[DFT-r2SCAN] americium dioxide (AmO₂) (Fm3̄m), neutral O-site vacancy (V_O), 24-site supercell (remark: doubtful): density of states within about 0.4 eV of the Fermi level = 0.676 states/eV per atom, spin polarisation near the Fermi level = 100 %
[HSE06+D3(BJ)] Hf₃ZrSe₇Te (P3m1), Br substitutional on Se (Br_Se) (site 5 of 7), site fraction 1/21 (remark: doubtful: it includes the strain energy of another functional's geometry): substitution energy = 0.1 eV
[v2-sregTM] HfNb₂CN₂ (I4mm), (110) facet, 4.4 Å thin film (remark: doubtful): work function = 2.9 eV
[SevenNet-0 (machine-learned potential)] YTaN2O (Pmc21) (remark: without LO-TO splitting): top optical phonon = 810 cm⁻¹
[DFT (LDA)] CaMg₂AsSb (P3m1), (112̄0) facet, 9.0 Å thin film (remark: doubtful: it includes the strain energy of another functional's geometry): surface energy = 0.8 J/m²
[DFT-PBEsol] Nb3SnS6 (P6322), Sb substituting for Nb (site 2 of 2), 1 in 12: substitution energy = 4.9 eV
[DFT-r2SCAN] CdAl4P4Se (R3m): lattice constant a = 3.923 Å, lattice constant c = 49.15 Å
[DFT (LDA)] CsY₂F₇ (Cmmm), O substitutional on F (O_F) (site 2 of 3), site fraction 1/21: net spin moment of the cell = 1 μB, largest spin moment on one atom = 0.974 μB
[PBEsol+SOC] TlAt (Fm-3m), (001) surface, 10.5 Å film: electron affinity = 3.6 eV
[DFT-PBEsol] Nb₃V₂CN₄ (P3m1), neutral Nb-site vacancy (v_Nb) (site 3 of 3), 40-site supercell: density of states within about 0.4 eV of the Fermi level = 0.358 states/eV per atom
[DFT-PBEsol] CeNiZn (P6̄2m), (101̄0) facet, 5.9 Å thin film: mean distance to the nearest neighbour = 2.599 Å, distance between the film's outermost nuclei = 4.734 Å, shortest distance between two atoms = 2.457 Å
[DFT-HSE06] KNa₂LaCl₆ (R3), neutral La-on-Na antisite defect (La_Na) (site 1 of 2), 30-site supercell: theoretical widest gap near the Fermi level = 5.453 eV, theoretical gap between filled and empty levels = 0.865 eV
[DFT-PBEsol] Ba3NiO4 (R-3c), Ta substituting for Ni, 1 in 4: net spin moment of the cell = 5 μB, largest spin moment on one atom = 1.132 μB
[r2SCAN0] CsKPdH₄ (I4̄m2), Ba substitutional on Cs (Ba_Cs), site fraction 1/4 (remark: doubtful): net spin moment of the cell = 0.250 μB, largest spin moment on one atom = 0.015 μB
[DFT-HSE06] Y₃Ag₂Si₄ (C2/m): density of states within about 0.4 eV of the Fermi level = 0.293 states/eV per atom
[DFT-r2SCAN] MgCu2SnTe4 (I-42m), Pb substituting for Sn, 1 in 4: lattice constant a = 6.247 Å, lattice constant c = 12.39 Å, mean distance from the doped site to its 4 nearest neighbours = 2.909 Å, change in volume per atom = 0.739 %
[DFT-r2SCAN] Pt2AgS3 (P-3m1), neutral Pt-on-Ag antisite, 36-atom cell: mean outward shift of the defect site's first shell of neighbours = -0.135 Å, largest shift of a host atom = 0.190 Å
[DFT-HSE06] V₇Ni (Im3̄m), Co substitutional on Ni (Co_Ni), site fraction 1/4: substitution energy = 0.1 eV
[DFT-PBEsol] Rh₂NiSn (Fm3̄m) (remark: doubtful: the average over energy may be far from the value at the Fermi level itself, and can even change the other way): spin polarisation near the Fermi level = -44.19 %
[r2SCAN+SOC] WMoPd₄ (P4/mmm), Nb substitutional on W (Nb_W), site fraction 1/9: density of states within about 0.4 eV of the Fermi level = 0.715 states/eV per atom
[r2SCAN+rVV10] copper diselenide (CuSe₂) (P6₃/mmc), (112̄0) facet, 9.5 Å thin film: work function = 5.3 eV
[r2SCAN+SOC] W₃Ru₃Pt₂ (Pmmm): density of states within about 0.4 eV of the Fermi level = 0.595 states/eV per atom
[rev-vdW-DF2] Pb₂PdCl₆ (P2₁/c), (001) facet, 4.0 Å thin film: ionization potential = 6.6 eV
[DFT-HSE06] TaAu (P4/mmm), (101) facet, 11.8 Å thin film: density of states within about 0.2 eV of the Fermi level = 0.536 states/eV per atom